{"compound": "Ti2Zn", "space_group": "Cmcm", "method": "r2SCAN", "reflectance (450 nm) [%]": 52, "reflectance (550 nm) [%]": 56, "reflectance (633 nm) [%]": 57, "reflectance (650 nm) [%]": 57}
{"compound": "V2W3Cr2", "space_group": "R-3m", "method": "r2SCAN", "reflectance (450 nm) [%]": 56, "reflectance (550 nm) [%]": 58, "reflectance (633 nm) [%]": 58, "reflectance (650 nm) [%]": 58}
{"compound": "Ba2Ir4Sn3Sb", "space_group": "P-4m2", "method": "r2SCAN", "reflectance (450 nm) [%]": 45, "reflectance (550 nm) [%]": 49, "reflectance (633 nm) [%]": 53, "reflectance (650 nm) [%]": 54}
{"compound": "TaVP4", "space_group": "Cm", "method": "r2SCAN", "reflectance (450 nm) [%]": 47, "reflectance (550 nm) [%]": 47, "reflectance (633 nm) [%]": 48, "reflectance (650 nm) [%]": 48}
{"compound": "YIrGa4", "space_group": "Cmcm", "method": "r2SCAN", "reflectance (450 nm) [%]": 55, "reflectance (550 nm) [%]": 58, "reflectance (633 nm) [%]": 58, "reflectance (650 nm) [%]": 58}
{"compound": "BaCuAgSn2", "space_group": "I-4m2", "method": "r2SCAN", "reflectance (450 nm) [%]": 50, "reflectance (550 nm) [%]": 45, "reflectance (633 nm) [%]": 45, "reflectance (650 nm) [%]": 46}
{"compound": "MgPd2Ga2", "space_group": "P4/mbm", "method": "r2SCAN", "reflectance (450 nm) [%]": 53, "reflectance (550 nm) [%]": 61, "reflectance (633 nm) [%]": 62, "reflectance (650 nm) [%]": 62}
{"compound": "Ta3NbRu2", "space_group": "Cmmm", "method": "r2SCAN", "reflectance (450 nm) [%]": 61, "reflectance (550 nm) [%]": 63, "reflectance (633 nm) [%]": 61, "reflectance (650 nm) [%]": 60}